DFT results

An N atom (in C10H30N5Ta; bonded to 2 C and Ta; one of 3 alike) of reacted Ta(NMe2)5 (split into C8H24N4Ta (on Hf and O) and C2H6N (on Hf)) on pristine (001) facet of m-HfO2 (coverage 0.95 × 10¹⁴ cm⁻²) was studied in PBEsol ΔSCF on r2SCAN+rVV10 geometries (remark: its lab check passed, but had no case like this; the surface is metastable, as it has a lower form; includes a rearrangement of the slab; other products may be lower), where its BE(N 1s) relative to E_vac of the surface prior to adsorption (single-line experimental calibration) equals 403.57 eV.
One impact of a neutral 25 eV Ar atom on CH3-functionalized amorphous SiO2 (4.1 Si-CH3 per nm²) (normal-incidence trajectory, lateral offset 1.54 Å from O (3.2 Å below top) and 1.40 Å from O (5.8 Å below top), T = 0 K, depths from the top host atom (positive into the slab)) was studied in r2SCAN molecular dynamics (remark: one trajectory, not a mean; a learned potential made the glass), where its distance from the projectile to the nearest atom at 1.2 fs equals 3.03 Å, its distance from the projectile to the nearest atom at 7.1 fs equals 2.83 Å, its distance from the projectile to the nearest atom at 13 fs equals 2.78 Å, its distance from the projectile to the nearest atom at 18.9 fs equals 2.87 Å, its distance from the projectile to the nearest atom at 24.8 fs equals 3.10 Å and its distance from the projectile to the nearest atom at 30.7 fs equals 2.69 Å.
Within rev-vdW-DF2, an ordered monolayer of the thiol C18H38S (R-SH → RS* + H*, R = octadecyl, H* on a surface anion) on bare (0001) surface of α-Al2O3 (2.56 × 10¹⁴ molecules/cm², 1 per cell) is found to have a count of tail torsion angles in the gauche state of 0 per cell, an average number of bonds between adsorbate and surface, Nb of 1 per molecule and a S(molecule)–Al(surface) bond length of 2.20 Å.